{"compound": "rubidium iron oxide (Rb2FeO3)", "space_group": "C2/m, #12", "method": "r2SCAN+U", "net magnetic moment μ [μB/atom]": 0.00}
{"compound": "cesium lithium niobium oxide (CsLiNb2O6)", "space_group": "P-3, #147", "method": "r2SCAN+rVV10", "net magnetic moment μ [μB/atom]": 0.00}
{"compound": "Sc6FeSb2", "space_group": "P-62m", "method": "PBE", "net magnetic moment μ [μB/atom]": 0.00}
{"compound": "Co4PSi", "space_group": "P4/mmm, #123", "method": "r2SCAN", "net magnetic moment μ [μB/atom]": 0.00}
{"compound": "tetragonal CuI", "method": "r2SCAN+rVV10", "net magnetic moment μ [μB/atom]": 0.00}
{"compound": "CsTaTe3", "space_group": "P63mc", "method": "r2SCAN", "net magnetic moment μ [μB/atom]": 0.00}
{"compound": "potassium silver antimonide (K2AgSb)", "space_group": "Cmcm, #63", "method": "r2SCAN+rVV10", "net magnetic moment μ [μB/atom]": 0.00}
{"compound": "rubidium copper zirconium sulfide (RbCuZrS3)", "space_group": "Cmcm, #63", "method": "r2SCAN", "net magnetic moment μ [μB/atom]": 0.00}
{"compound": "lithium aluminum boride (LiAl2B6)", "space_group": "P6/mmm, #191", "method": "PBE", "net magnetic moment μ [μB/atom]": 0.00}
{"compound": "Br2Pb5S4", "space_group": "C2/m, #12", "method": "r2SCAN+rVV10", "net magnetic moment μ [μB/atom]": 0.00}
{"compound": "Ge2O6Si", "space_group": "Pmc2_1, #26", "method": "r2SCAN+rVV10", "net magnetic moment μ [μB/atom]": 0.00}
{"compound": "intermetallic Li2LaGa2", "space_group": "I4/mmm, #139", "method": "r2SCAN", "net magnetic moment μ [μB/atom]": 0.00}
{"compound": "sodium barium scandium phosphide (NaBaScP2)", "space_group": "I-4m2, #119", "method": "HSEsol", "net magnetic moment μ [μB/atom]": 0.00}
{"compound": "intermetallic TmZn3", "space_group": "Pnma, #62", "method": "r2SCAN", "remark": "4f moments left out", "net magnetic moment μ [μB/atom]": 0.00}
{"compound": "copper manganese chromium oxide (Cu3MnCr4O12)", "space_group": "Im-3, #204", "method": "r2SCAN", "net magnetic moment μ [μB/atom]": 0.00}
{"compound": "intermetallic Lu2NiSn6", "space_group": "Cmmm, #65", "method": "r2SCAN", "net magnetic moment μ [μB/atom]": 0.00}